Calculated properties

We ran PBEsol on Hf2CoNi3Si4 (C222) and found that its density of states within about 0.2 eV of the Fermi level is 0.548 states/eV per atom, its spin polarisation near the Fermi level is 4.06 % and its largest spin moment on one atom is 0.492 μB.

We ran PBEsol on Ni7Au (Fm-3m) and found that its density of states within about 0.2 eV of the Fermi level is 1.680 states/eV per atom, its spin polarisation near the Fermi level is -80.37 % and its largest spin moment on one atom is 0.701 μB.

When tetra-auricupride (AuCu) (+1% biaxial strain in the (001) plane) is calculated with PBE+SOC, the density of states within about 0.2 eV of the Fermi level is 0.309 states/eV per atom.

When Ag3In4 (I4/mmm) (-1.5% biaxial strain in the (001) plane) is calculated with PBE+D3(BJ), the density of states within about 0.2 eV of the Fermi level is 0.315 states/eV per atom.

When rock-salt hafnium nitride (+2.25% biaxial strain in the (001) plane, other dimensions held) is calculated with PBE, the density of states within about 0.2 eV of the Fermi level is 0.329 states/eV per atom, the mean Fermi velocity is 10.10 10⁵ m/s, the energy relative to the unstrained cell is 23.47 meV/atom and the mean in-plane stress, positive in tension is 13.26 GPa.

When Ba2ZnOsO6 (Fm-3m) (at 3 GPa) is calculated with LDA, the density of states within about 0.2 eV of the Fermi level is 0.636 states/eV per atom, the spin polarisation near the Fermi level is 38.21 % and the largest spin moment on one atom is 0.771 μB.

When TiTaCN (R3m) (on the lattice of TiWCN) is calculated with r²SCAN, the density of states within about 0.2 eV of the Fermi level is 0.311 states/eV per atom and the mean Fermi velocity is 7.105 10⁵ m/s.

When silver (Ag) (at 5 GPa) is calculated with PBE, the density of states within about 0.2 eV of the Fermi level is 0.265 states/eV per atom, the mean Fermi velocity is 14.16 10⁵ m/s, the Drude plasma energy (mean over directions) is 9.179 eV and the resistivity times mean free path, ρλ (mean over directions) is 8.416 10⁻¹⁶ Ω m². When Ag (Fm-3m) at ambient pressure is measured, the plasma energy is 9.2 eV (Drude plasma energy).

When TaSi4C5 (P3m1) (-0.75% biaxial strain in the (0001) plane) is calculated with rev-vdW-DF2, the density of states within about 0.2 eV of the Fermi level is 0.292 states/eV per atom.

When WHfS3Te (P3m1) is calculated with LDA, the density of states within about 0.2 eV of the Fermi level is 0.440 states/eV per atom.

We ran PBE on MoReS2Se2 (P-6m2) (+3.6% biaxial strain in the (0001) plane) and found that its density of states within about 0.2 eV of the Fermi level is 0.622 states/eV per atom.

We ran PBE on WMoO6 (P4/mmm) (at 7.5 GPa) and found that its density of states within about 0.2 eV of the Fermi level is 0.068 states/eV per atom.